Simulation summary

Compound, Symmetry, Case, Theory, Average Mössbauer isomer shift (IS) referenced to ruthenium metal [mm/s]
Ru4SiTi3, R-3m, 99Ru Mössbauer spectrum, DFT-r2SCAN, -0.16
C5La4Ru3, C2/m, 99Ru Mössbauer spectrum, DFT-r2SCAN, -0.04
NiRu2V3, Cmmm, 99Ru Mössbauer spectrum, DFT-r2SCAN, 0.10